| crystal | space group | method | result |
|---|---|---|---|
| SrNiCu$_3$ | Cmcm | r²SCAN | resistivity–mean free path product along the worst axis 21.9 ×10⁻¹⁶ Ω m² |
| Y$_2$RuPt | P4/mmm | r²SCAN | resistivity–mean free path product along the worst axis 16.8 ×10⁻¹⁶ Ω m² |
| La$_5$Zn$_2$Sb | I4/mcm | r²SCAN | resistivity–mean free path product along the worst axis 38.3 ×10⁻¹⁶ Ω m²; spin polarization of the current -1 % |
| SrNi2In9 | P6/mmm | r²SCAN | resistivity–mean free path product along the worst axis 19.6 ×10⁻¹⁶ Ω m² |
| CuAu$_6$In | P4/mmm | r²SCAN | resistivity–mean free path product along the worst axis 9.81 ×10⁻¹⁶ Ω m² |
| CaLa$_2$Pd$_9$ | R$\bar{3}$m | r²SCAN | resistivity–mean free path product along the worst axis 69.9 ×10⁻¹⁶ Ω m² |
| Ag$_2$CdIn$_2$ | C2/m | r²SCAN | resistivity–mean free path product along the worst axis 15.8 ×10⁻¹⁶ Ω m² |
| RuPt | P4/nmm | r²SCAN | resistivity–mean free path product along the worst axis 10.4 ×10⁻¹⁶ Ω m² |
| TaFe$_2$Pd$_8$ | C2/m | r²SCAN | resistivity–mean free path product along the worst axis 22.5 ×10⁻¹⁶ Ω m²; spin polarization of the current 27 % |
| Y$_2$TeSe | R3m | r²SCAN+rVV10 | resistivity–mean free path product along the worst axis 219 ×10⁻¹⁶ Ω m² |
| ZrTi$_2$InC | P4/mmm | r²SCAN | resistivity–mean free path product along the worst axis 22.3 ×10⁻¹⁶ Ω m²; spin polarization of the current -47 % |
| Sc$_3$Pd$_2$CuAl$_3$ | P$\bar{6}$2m | r²SCAN | resistivity–mean free path product along the worst axis 21.1 ×10⁻¹⁶ Ω m² |
| BaPdScS$_3$ | Cmcm | r²SCAN | resistivity–mean free path product along the worst axis 104 ×10⁻¹⁶ Ω m² |
| La$_2$MgCo$_9$ | R3m | r²SCAN | resistivity–mean free path product along the worst axis 25.5 ×10⁻¹⁶ Ω m²; spin polarization of the current 44 % |
| KPt$_2$Pb$_2$ | C2/m | r²SCAN | resistivity–mean free path product along the worst axis 29.7 ×10⁻¹⁶ Ω m² |
| MgTi2Co3 | P4/mmm | r²SCAN | resistivity–mean free path product along the worst axis 14.9 ×10⁻¹⁶ Ω m²; spin polarization of the current 73 % |
| Sc$_5$RhZn$_4$ | P4/mmm | r²SCAN | resistivity–mean free path product along the worst axis 13.2 ×10⁻¹⁶ Ω m² |
| Cu5Ge | C2/m | r²SCAN | resistivity–mean free path product along the worst axis 9.60 ×10⁻¹⁶ Ω m² |
| YZr$_2$Co$_2$ | I4/mmm | r²SCAN | resistivity–mean free path product along the worst axis 20.4 ×10⁻¹⁶ Ω m² |
| Hf$_4$NiAs | I422 | r²SCAN | resistivity–mean free path product along the worst axis 17.1 ×10⁻¹⁶ Ω m² |
| Ta$_4$NbMn$_5$ | P4/mmm | r²SCAN | resistivity–mean free path product along the worst axis 19.5 ×10⁻¹⁶ Ω m² |
| CaNi$_4$C | P6/mmm | r²SCAN | resistivity–mean free path product along the worst axis 28.1 ×10⁻¹⁶ Ω m² |
| Ca$_3$Cu$_4$Sb$_4$ | P$\bar{3}$m1 | r²SCAN | resistivity–mean free path product along the worst axis 225 ×10⁻¹⁶ Ω m² |
| SrLaAg$_2$Ge$_2$ | P$\bar{3}$m1 | r²SCAN | resistivity–mean free path product along the worst axis 130 ×10⁻¹⁶ Ω m² |
| Cr$_4$AlSiC$_2$ | P$\bar{6}$m2 | r²SCAN | resistivity–mean free path product along the worst axis 78.5 ×10⁻¹⁶ Ω m² |
| Sr$_2$CaZn$_6$ | P6/mmm | r²SCAN | resistivity–mean free path product along the worst axis 12.1 ×10⁻¹⁶ Ω m² |
| Nb2MnIr5 | Amm2 | r²SCAN | resistivity–mean free path product along the worst axis 43.4 ×10⁻¹⁶ Ω m² |
| Zr$_3$Ru$_4$P$_4$ | Immm | r²SCAN | resistivity–mean free path product along the worst axis 35.8 ×10⁻¹⁶ Ω m² |
| Y$_2$Ni$_3$Ru | R$\bar{3}$m | r²SCAN | resistivity–mean free path product along the worst axis 16.1 ×10⁻¹⁶ Ω m² |
| Ca$_2$Pt$_5$Au$_5$ | Pmmm | r²SCAN | resistivity–mean free path product along the worst axis 21.9 ×10⁻¹⁶ Ω m² |
| Sc$_5$Si$_3$ | I4/mcm | r²SCAN | resistivity–mean free path product along the worst axis 36.6 ×10⁻¹⁶ Ω m²; spin polarization of the current 10 % |
| Y2Cr4Co3C3 | C2/c | r²SCAN | resistivity–mean free path product along the worst axis 38.2 ×10⁻¹⁶ Ω m²; spin polarization of the current -40 % |